| crystal | space group | method | result |
|---|---|---|---|
| Sr6ZnOs2O12 | C2/m | r2SCAN | hole effective mass along the b axis 0.85 mₑ; hole band mass in a direction inclined at 2° to [100] 11 mₑ |
| C22H28Cl6O9 | R3m | r2SCAN+rVV10 | valence-band hole effective mass within the ab plane 13 mₑ; c-axis hole effective mass 17 mₑ |